First-principles data

DFT-HSE06 run on Sc₂PAs (R3̄m), (112̄0) surface, 7.5 Å slab (remark: doubtful: it includes the strain energy of another functional's geometry) finished: surface energy = 1.5 J/m2
SG4 run on magnesium zirconium selenide MgZrSe₂ (P6₃/mmc), (112̄0) surface, 9.3 Å slab (remark: doubtful: it includes the strain energy of another functional's geometry) finished: surface energy = 1.2 J/m2
DFT-HSE06 run on Y₃Fe₂B₂N₃ (I4/mmm), (100) surface, 6.8 Å slab (remark: doubtful: it includes the strain energy of another functional's geometry) finished: surface energy = 2.0 J/m2
DFT-PBEsol run on Rh₃Cu intermetallic (P6̄m2), (112̄0) surface, 8.0 Å slab finished: surface energy = 2.6 J/m2
vdW-DF3-opt1 run on WMo3Ru4 (P-6m2), (11-20) surface, 6.9 Å film (remark: doubtful: it includes the strain energy of another functional's geometry) finished: surface energy = 3.1 J/m2
DFT-r2SCAN run on TiCo₃ intermetallic (P6₃/mmc), (0001) surface, 10.3 Å slab (remark: doubtful) finished: surface energy = 2.4 J/m2
AM05 run on titanium nickel silicide TiNi₂Si₃ (I4/mmm), (101) surface, 7.3 Å slab (remark: doubtful: it includes the strain energy of another functional's geometry) finished: surface energy = 2.1 J/m2
r²SCAN+rVV10 run on rhodium tin telluride RhSnTe (P2₁/c), (100) surface, 11.8 Å slab finished: surface energy = 0.9 J/m2
DFT-r2SCAN run on hafnium titanium carbide HfTi₄C₅ (I4/m), (110) surface, 9.8 Å slab finished: surface energy = 2.7 J/m2
HSEsol run on Co5CuGa4 (P4/mmm), (110) surface, 8.0 Å film (remark: doubtful: it includes the strain energy of another functional's geometry) finished: surface energy = 0.9 J/m2
DFT-PBEsol run on lead tin sulfide PbSn₂S₃ (P3̄m1), (112̄0) surface, 8.2 Å slab finished: surface energy = 0.3 J/m2
DFT-r2SCAN run on MgIn₂ intermetallic (C2/c), (001) surface, 13.7 Å slab finished: surface energy = 0.6 J/m2
HSEsol run on Co2Pd2Ni (I4mm), (110) surface, 7.4 Å film (remark: doubtful: it includes the strain energy of another functional's geometry) finished: surface energy = 1.6 J/m2
DFT-PBEsol run on VIr₃ intermetallic (Pm3̄m), (311) surface, 5.7 Å slab finished: surface energy = 3.6 J/m2
DFT-PBEsol run on hafnium ruthenium silicide Hf₂RuSi₂ (C2/m), (010) surface, 8.0 Å slab finished: surface energy = 2.6 J/m2
DFT-r2SCAN run on mercury selenide HgSe (Pmn2₁), (100) surface, 3.9 Å slab finished: surface energy = 0.1 J/m2